Calculated properties

When the Σ75 52.2° asymmetric (3 4̄ 0)/(2 1̄1 10) GB in fcc Rh with segregated C (energetically lowest configuration sampled, 1.85 solute atoms per square nanometre) is calculated with r²SCAN, the minimum C-Rh internuclear distance is 1.92 Å, the average atoms-in-molecules (AIM) charge of the C solutes is -0.51 e and the average volume of the Voronoi polyhedra around the C solute atoms is 9.9 Å^3.